Computed values

Crystal	Space group	Theory	Result
Ba3Sr4O7	No. 71	HSE	theoretical E_gap 3.9 eV
Zr4FeCo3	No. 139	r²SCAN	cell volume per atom 16 Å3/atom
Ca2Au2InGa3	No. 8	r²SCAN	E_f -0.6 eV per atom
CeSeS	No. 71	r²SCAN	occupied S 3p band center relative to the Fermi level -2.72 eV